Crystal, Symmetry, Functional, ε_∞ (r2SCAN)
Sr3SbBO3, P6_3/mmc, r2SCAN, 4.73